Simulation summary

compound & theory & remark & result \\
\hline
SbI3(0001) with a SrZn2As2(0001) overlayer & r2SCAN+rVV10 & - & work of separation W_sep 0.341 J m-2; d_min (film–substrate) 3.01 Å; potential step due to the interface dipole 0.699 eV \\
Ba2NF(0001) with a MoSi2(110) overlayer & r2SCAN+rVV10 & this method failed a lab check: work of separation & work of separation W_sep 1.07 J m-2 \\